With PBEsol, we obtain for ThReB₄ in Cmmm, No. 65 ((001)-plane biaxial strain: +1%) a cell volume per atom of 11.1 A^3/atom. Calculations on an atomically thin sheet of GaN with r²SCAN yield a lowest ω_opt(Γ) (< 0 if imaginary) of 270.2 cm⁻¹. Calculations on ordered CuGe₀.₅Sn₀.₅O₂ in P4mm, No. 99 with rev-vdW-DF2 yield a N(E) within ~0.2 eV of EF of 0.295 states/eV per atom. With SCAN, we obtain for ordered Sn₀.₂₅Ge₀.₂₅Si₀.₅O₂ in Pmmm, No. 47 (remark: doubtful: it includes the strain energy of another functional's geometry) an E_form of -2.24 eV atom⁻¹. With LDA, we obtain for ordered SnS₁.₂₅Se₀.₇₅ in R3m, No. 160 ((0001)-plane biaxial strain: -0.8%) an a-axis length of 7.299 Å, a c of 18.26 Å, a density ρ of 5.157 g/cm³, a nearest-neighbor distance averaged over all atoms of 2.588 Å, a minimum first-shell distance around S of 2.550 Å and a longest S–neighbour distance in the first coordination sphere of 2.570 Å. With SevenNet-l3i5 (machine-learned potential), we obtain for Ga2AlAsSb2 in P3m1 (+0.5% biaxial strain in the (0001) plane) a strain-induced change in total energy of 0.341 meV per atom and a mean biaxial stress (tension positive) of 0.383 GPa. With PBEsol, we obtain for Cs2CuPBr6 in P4/mmm an E_form of -1.04 eV atom⁻¹. With LDA, we obtain for a sheet of WSe2 an ionization energy of 5.37 eV. With PBEsol, we obtain for half-Heusler NbFeSb a lowest ω_opt(Γ) (< 0 if imaginary) of 211.9 cm⁻¹. Calculations on AlBP₂ in P1, No. 1 (Cm ordering) with PBE yield a calculated band gap of 0.55 eV. With rSCAN, we obtain for CsTlCl₃ in Fm3̄m, No. 225 (uniaxially strained by +1% along [110]) a calculated band gap of 1.21 eV. In experiments on unstrained CsTlCl3 (double perovskite), the band gap is 2.5 eV (indirect). With PBE, we obtain for TiIrO4 in I-4m2 (+2% uniaxial strain along [110], other dimensions held) a nearest-neighbor distance averaged over all atoms of 1.997 Å, a minimum first-shell distance around Ir of 2.000 Å and a longest Ir–neighbour distance in the first coordination sphere of 2.051 Å. With PBE, we obtain for Al₂B₃N₄P in Imm2, No. 44 (sheared by +1.12% between the [001] and [100] axes) an average electron effective mass of 0.52 m0. With rigid-ion Morse (force field), we obtain for ordered Mg₀.₅Zn₀.₅O in P3m1, No. 156 (P3m1 ordering, 33% unlike pairs) a cell volume per atom of 11.8 A^3/atom. Calculations on hexagonal diamond Sn in P6₃/mmc, No. 194 with GFN1-xTB (tight binding) yield a K0 of 58 GPa. When Sn (I41/amd) is measured, the bulk modulus is 52 GPa. With PET-OMat-S (machine-learned potential), we obtain for ordered Sc₀.₇₅Ga₀.₂₅N in R3̄m, No. 166 (in the unit cell of Sc₃InN₄) a c44 of 45.26 GPa.